Simulation summary

Within DFT (PBE), Ta2WGe6 (space group C222) is found to have an average volume per atom of 16 Å³ per atom.

EuNaInHg (space group P4/nmm) was studied in PET-OMat-S (machine-learned potential), where its average volume per atom equals 28 Å³ per atom.

Within DFT (PBE), Pt2Cu2Al (space group I4/mmm) is found to have an average volume per atom of 14 Å³ per atom.

ScPb2TaO6 (space group Amm2) was studied in DFT (PBE), where its average volume per atom equals 14 Å³ per atom.